DFT results

nitrided SiO₂ on the 4H-SiC{0001} faces, C atom (bonded to 1 C at 1.65 Å and 3 Si at 1.92 to 1.93 Å; bonded to the added C; 6.3 Å into the 4H-SiC from the interface at the Si face (0001) of 4H-SiC) at C on Si's site (charge 0; 5.8 Å into the 4H-SiC from the interface at the Si face (0001) of 4H-SiC) in a stack by PBEsol ΔSCF on HSE06 geometries (remark: atoms' shifts narrowly missed their lab check; one small model of the interface) → ΔBE (C 1s, same atom, with defect minus without) 0.64 eV, C 1s chemical shift due to initial-state effects, relative to the same atom in the defect-free system 0.74 eV, final-state term of ΔE_B(C 1s) relative to the same atom in the defect-free model -0.10 eV
clean W(110) surface, C atom (in C2H5; bonded to 3 H and C, and to W of the surface) of reacted ZnEt2 (split into C2H5Zn (on W) and C2H5 (on W)), coverage 0.88 per nm² by r2SCAN ΔSCF on r2SCAN+rVV10 geometries (remark: not checked against measurements; other products may be lower) → C 1s binding energy shift relative to C bonded to 3 H and C in gas-phase diethylzinc, after adding the work function of the adsorbate-free surface -0.49 eV, initial-state part of the C 1s shift (relative to C bonded to 3 H and C in gaseous ZnEt2, after adding the adsorbate-free surface's work function) 2.38 eV, final-state (screening) part of the C 1s shift (relative to C bonded to 3 H and C in gaseous ZnEt2, after adding the adsorbate-free surface's work function) -2.87 eV
hydroxylated monoclinic HfO2(-111), with 2.3 terminal OH and 2.3 bridging OH per nm², C atom (bonded to H, N and C) of intact adsorbed pyrrole, coverage 0.76 per nm² by r2SCAN ΔSCF on r2SCAN+rVV10 geometries (remark: not checked against measurements) → core-level C 1s binding-energy shift (relative to C bonded to H, N and C in gaseous pyrrole) -0.44 eV, initial-state part of the C 1s shift (relative to C bonded to H, N and C in gaseous pyrrole) 0.87 eV, final-state (screening) part of the C 1s shift (relative to C bonded to H, N and C in gaseous pyrrole) -1.31 eV
dried a-SiO₂ slab with a free OH coverage of 1.4 nm⁻² and strained Si exposed at the surface, C atom (bonded to 3 H and Si; C-Si 1.86 Å; one of 2 alike) of intact adsorbed SiMe3(NMe2), coverage 0.69 per nm² by PBEsol ΔSCF on r2SCAN+rVV10 geometries (remark: not checked against measurements; one small patch, and a learned potential made the glass; the surface is metastable, as it has a lower form) → C 1s core-level shift (CLS) from the C site with 3 H and one Si as nearest neighbors in an isolated DMATMS molecule 0.76 eV
clean (110)-oriented NiAl surface, C atom (bonded to O and Co; one of 2 alike) of intact adsorbed Co(CO)3(NO), coverage 1.08 per nm² by PBEsol ΔSCF on r2SCAN+rVV10 geometries (remark: not checked against measurements) → carbon 1s binding energy plus the work function of the adsorbate-free surface, relative to the 1s binding energy of carbon bonded to oxygen and cobalt in Co(CO)₃(NO) vapor -2.64 eV
OH-terminated m-ZrO₂(-111) (4.5 bridging OH nm⁻²), C atom (bonded to O and 2 C, and to O of the surface) of intact adsorbed acetylacetone (enol), coverage 0.75 per nm² by r2SCAN ΔSCF on r2SCAN+rVV10 geometries (remark: not checked against measurements; at best metastable, as a reacted form is lower; a bond of the surface opens) → C 1s CLS (ref. C in gas-phase acacH, bonded to O and 2 C, heavy-neighbour distances 1.25, 1.43 and 1.50 Å) 0.02 eV, initial-state part of the C 1s shift (relative to C bonded to O and 2 C in gaseous Hacac, 1.25, 1.43 and 1.50 Å from its heavy neighbours) 1.25 eV, final-state (screening) part of the C 1s shift (relative to C bonded to O and 2 C in gaseous Hacac, 1.25, 1.43 and 1.50 Å from its heavy neighbours) -1.23 eV
bare Co(0001), C atom (in C4H4S; bonded to H and 2 C, and to Co of the surface; C-C 1.41 to 1.45 Å, C-surface Co 2.06 Å) of reacted thiophene (rearranged), coverage 1.19 per nm² by r2SCAN ΔSCF on r2SCAN+rVV10 geometries (remark: not checked against measurements; other products may be lower) → core-level C 1s binding-energy shift (relative to C bonded to H and 2 C in gaseous thiophene, after adding the adsorbate-free surface's work function) -1.33 eV, initial-state part of the C 1s shift (relative to C bonded to H and 2 C in gaseous thiophene, after adding the adsorbate-free surface's work function) 1.81 eV, final-state (screening) part of the C 1s shift (relative to C bonded to H and 2 C in gaseous thiophene, after adding the adsorbate-free surface's work function) -3.14 eV
hydroxyl-covered (0001) face of alpha-Al₂O₃ bearing 15.3 bridged OH groups per square nanometre, C atom (in C3H9Si; bonded to 3 H and Si; one of 3 alike) of the adsorbed product of the step O-H* + SiMe3Cl → O-SiMe3* + HCl, coverage 0.73 per nm² by PBEsol ΔSCF on r2SCAN+rVV10 geometries (remark: not checked against measurements; the product may have lower forms) → C 1s binding energy shift relative to C bonded to 3 H and one Si in gas-phase SiMe3Cl -1.79 eV